First-principles data

NaMg2AlTe4 (I-42m) by GGA-PBEsol => lowest optical phonon at the zone centre (negative if imaginary) 39.43 cm⁻¹, mean electronic relative permittivity 5.676, mean lattice thermal conductivity at 300 K 1.680 W/(m K), lattice thermal conductivity across the c axis at 300 K 1.730 W/(m K), lattice thermal conductivity along the c axis at 300 K 1.579 W/(m K), mean lattice thermal conductivity at 300 K with a single isotope of each element 1.697 W/(m K)
Ba2ZrTiN4 (P4mm), ε_biax = +1.2% in the (001) plane by HSE => lowest optical phonon at the zone centre (negative if imaginary) 78.83 cm⁻¹